Computed values

Calculations on the band of the O-H stretch of weakly hydrogen-bonded OH bonded to Ga and Si (one mode per cell) at the reacting site after the step O-SiMe3* + GaMe3 → O-GaMe2* + SiMe4 (earlier: SiMe3(NMe2) binds at O-H and loses NMe2 as HNMe2) on α-cristobalite SiO2(101) with a single-silanol density of 4.9 nm⁻² (supercell cross-section 1.6 nm²) with r2SCAN+rVV10 (remark: such values missed their lab check in r2SCAN+rVV10; the product may have lower forms; rough for a hydrogen-bonded group) yield a Morse estimate of the anharmonic vibrational wave number of 3393 cm⁻¹.